DFT results

A Ga atom (bonded to 4 O; 3.68 Å from the defect) at interstitial H (charge -1; as H on metal; nearest metals Ga at 1.6 Å, Zn at 1.7 Å, In at 2.9 Å, Zn at 3.0 Å and Zn at 3.5 Å) in amorphous InGaZnO4 (a-InGaZnO4) was studied in r2SCAN (remark: such values missed their lab check; a learned potential made the glass; usually not the lowest form at this charge; includes a lasting rearrangement of the glass), where its gallium-71 quadrupolar coupling C_Q equals -17.1 MHz and its asymmetry parameter of the nuclear quadrupole interaction equals 0.23.